{"formula": "gaseous Zr(NMe2)3", "case": "name: tris(dimethylamido)zirconium", "xc": "ωB97X-D3(BJ)", "Hirshfeld charge on the Zr atom [e]": 0.47, "Hirshfeld charge on each dimethylamido ligand [e]": -0.16, "Hirshfeld spin population on the Zr atom": 0.93, "Hirshfeld spin population on each dimethylamido ligand": 0.03}
{"formula": "gaseous ZrFCl⁻", "case": "doublet, anion of: chlorofluorozirconium", "xc": "ωB97X-D3(BJ)", "remark": "a ground state's spin is unsure", "Hirshfeld charge on the Zr atom [e]": -0.24, "Hirshfeld charge on the F atom [e]": -0.36, "Hirshfeld charge on the Cl atom [e]": -0.40, "Hirshfeld spin population on the Zr atom": 0.99, "Hirshfeld spin population on the F atom": 0.00, "Hirshfeld spin population on the Cl atom": 0.01}
{"formula": "gaseous ZrCp2Cl", "case": "name: chlorobis(cyclopentadienyl)zirconium", "xc": "ωB97X-D3(BJ)", "Hirshfeld charge on the Zr atom [e]": 0.37, "Hirshfeld charge on each cyclopentadienyl ligand [e]": -0.04, "Hirshfeld charge on the Cl atom [e]": -0.30, "Hirshfeld spin population on the Zr atom": 0.77, "Hirshfeld spin population on each cyclopentadienyl ligand": 0.11, "Hirshfeld spin population on the Cl atom": 0.01}
{"formula": "gaseous Zr(NH2)2(NMe2)2⁻", "case": "doublet, anion of: diamidobis(dimethylamido)zirconium", "xc": "ωB97X-D3(BJ)", "remark": "more diffuse functions might bind the anion more; the ion is at best metastable", "Hirshfeld charge on the Zr atom [e]": 0.45, "Hirshfeld charge on each amido ligand [e]": -0.34, "Hirshfeld charge on each dimethylamido ligand [e]": -0.39, "Hirshfeld spin population on the Zr atom": 0.76, "Hirshfeld spin population on each amido ligand": 0.05, "Hirshfeld spin population on each dimethylamido ligand": 0.07}
{"formula": "gaseous ZrMeF2⁻", "case": "singlet, anion of: difluoro(methyl)zirconium", "xc": "ωB97X-D3(BJ)", "Hirshfeld charge on the Zr atom [e]": 0.07, "Hirshfeld charge on the methyl ligand [e]": -0.38, "Hirshfeld charge on each F atom [e]": -0.35}
{"formula": "gaseous ZrEt", "case": "name: ethylzirconium", "xc": "ωB97X-D3(BJ)", "remark": "a ground state's spin is unsure", "Hirshfeld charge on the Zr atom [e]": 0.17, "Hirshfeld charge on the ethyl ligand [e]": -0.17, "Hirshfeld spin population on the Zr atom": 0.98, "Hirshfeld spin population on the ethyl ligand": 0.02}
{"formula": "gaseous Zr(NMe2)2", "case": "name: bis(dimethylamido)zirconium", "xc": "ωB97X-D3(BJ)", "remark": "a ground state's spin is unsure", "Hirshfeld charge on the Zr atom [e]": 0.27, "Hirshfeld charge on each dimethylamido ligand [e]": -0.13}
{"formula": "gaseous ZrOCl2⁺", "case": "doublet, cation of: dichlorooxozirconium", "xc": "ωB97X-D3(BJ)", "Hirshfeld charge on the Zr atom [e]": 1.15, "Hirshfeld charge on the O atom [e]": -0.12, "Hirshfeld charge on each Cl atom [e]": -0.01, "Hirshfeld spin population on the Zr atom": 0.02, "Hirshfeld spin population on the O atom": 0.92, "Hirshfeld spin population on each Cl atom": 0.03}
{"formula": "gaseous ZrF4(NHMe2)", "case": "name: (dimethylamine)tetrafluorozirconium", "xc": "ωB97X-D3(BJ)", "Hirshfeld charge on the Zr atom [e]": 0.87, "Hirshfeld charge on each F atom [e]": -0.28, "Hirshfeld charge on the dimethylamine ligand [e]": 0.27}
{"formula": "gaseous ZrHCl2", "case": "name: dichlorohydridozirconium", "xc": "ωB97X-D3(BJ)", "Hirshfeld charge on the Zr atom [e]": 0.59, "Hirshfeld charge on the H atom [e]": -0.18, "Hirshfeld charge on each Cl atom [e]": -0.20, "Hirshfeld spin population on the Zr atom": 0.97, "Hirshfeld spin population on the H atom": 0.00, "Hirshfeld spin population on each Cl atom": 0.01}
{"formula": "gaseous ZrMeCl", "case": "name: chloro(methyl)zirconium", "xc": "ωB97X-D3(BJ)", "remark": "a ground state's spin is unsure", "Hirshfeld charge on the Zr atom [e]": 0.47, "Hirshfeld charge on the methyl ligand [e]": -0.22, "Hirshfeld charge on the Cl atom [e]": -0.25, "Hirshfeld spin population on the Zr atom": 1.92, "Hirshfeld spin population on the methyl ligand": 0.05, "Hirshfeld spin population on the Cl atom": 0.04}
{"formula": "gaseous ZrI⁺", "case": "triplet, cation of: zirconium monoiodide", "xc": "ωB97X-D3(BJ)", "Hirshfeld charge on the Zr atom [e]": 0.91, "Hirshfeld charge on the I atom [e]": 0.09, "Hirshfeld spin population on the Zr atom": 1.99, "Hirshfeld spin population on the I atom": 0.01}
{"formula": "gaseous ZrCpBr⁻", "case": "quartet, anion of: bromo(cyclopentadienyl)zirconium", "xc": "ωB97X-D3(BJ)", "remark": "a ground state's spin is unsure", "Hirshfeld charge on the Zr atom [e]": -0.03, "Hirshfeld charge on the cyclopentadienyl ligand [e]": -0.56, "Hirshfeld charge on the Br atom [e]": -0.42, "Hirshfeld spin population on the Zr atom": 2.34, "Hirshfeld spin population on the cyclopentadienyl ligand": 0.61, "Hirshfeld spin population on the Br atom": 0.06}
{"formula": "gaseous ZrOBr⁺", "case": "singlet, cation of: bromooxozirconium", "xc": "ωB97X-D3(BJ)", "Hirshfeld charge on the Zr atom [e]": 1.34, "Hirshfeld charge on the O atom [e]": -0.33, "Hirshfeld charge on the Br atom [e]": -0.01}
{"formula": "gaseous Zr(OH)4⁺", "case": "doublet, cation of: tetrahydroxozirconium", "xc": "ωB97X-D3(BJ)", "Hirshfeld charge on the Zr atom [e]": 1.13, "least positive Hirshfeld charge on one hydroxo ligand [e]": -0.11, "most positive Hirshfeld charge on one hydroxo ligand [e]": 0.05, "Hirshfeld spin population on the Zr atom": -0.03, "lowest Hirshfeld spin population on one hydroxo ligand": 0.00, "highest Hirshfeld spin population on one hydroxo ligand": 0.52}
{"formula": "gaseous ZrCl3(NH2)⁻", "case": "doublet, anion of: amidotrichlorozirconium", "xc": "ωB97X-D3(BJ)", "Hirshfeld charge on the Zr atom [e]": 0.37, "Hirshfeld charge on each Cl atom [e]": -0.36, "Hirshfeld charge on the amido ligand [e]": -0.27, "Hirshfeld spin population on the Zr atom": 0.83, "Hirshfeld spin population on each Cl atom": 0.04, "Hirshfeld spin population on the amido ligand": 0.04}
{"formula": "gaseous Zr(CH2Ph)Cl3⁺", "case": "doublet, rearranged, cation of: (benzyl)trichlorozirconium", "xc": "ωB97X-D3(BJ)", "Hirshfeld charge on the Zr atom [e]": 0.58, "Hirshfeld charge on each Cl atom [e]": -0.12, "Hirshfeld spin population on the Zr atom": 0.03, "Hirshfeld spin population on each Cl atom": 0.01}
{"formula": "gaseous ZrCl4(CO)⁺", "case": "doublet, cation of: carbonyltetrachlorozirconium", "xc": "ωB97X-D3(BJ)", "Hirshfeld charge on the Zr atom [e]": 0.68, "least positive Hirshfeld charge on one Cl atom [e]": -0.05, "most positive Hirshfeld charge on one Cl atom [e]": 0.10, "Hirshfeld charge on the carbonyl ligand [e]": 0.26, "Hirshfeld spin population on the Zr atom": 0.00, "lowest Hirshfeld spin population on one Cl atom": 0.00}
{"formula": "gaseous ZrCpMe2", "case": "name: (cyclopentadienyl)dimethylzirconium", "xc": "ωB97X-D3(BJ)", "Hirshfeld charge on the Zr atom [e]": 0.53, "Hirshfeld charge on the cyclopentadienyl ligand [e]": -0.04, "Hirshfeld charge on each methyl ligand [e]": -0.24, "Hirshfeld spin population on the Zr atom": 0.86, "Hirshfeld spin population on the cyclopentadienyl ligand": 0.11, "Hirshfeld spin population on each methyl ligand": 0.02}
{"formula": "gaseous Zr(MeCp)(OMe)⁻", "case": "doublet, anion of: methoxo(methylcyclopentadienyl)zirconium", "xc": "ωB97X-D3(BJ)", "remark": "a ground state's spin is unsure", "Hirshfeld charge on the Zr atom [e]": -0.07, "Hirshfeld charge on the methylcyclopentadienyl ligand [e]": -0.53, "Hirshfeld charge on the methoxo ligand [e]": -0.40, "Hirshfeld spin population on the Zr atom": 0.86, "Hirshfeld spin population on the methylcyclopentadienyl ligand": 0.15, "Hirshfeld spin population on the methoxo ligand": -0.02}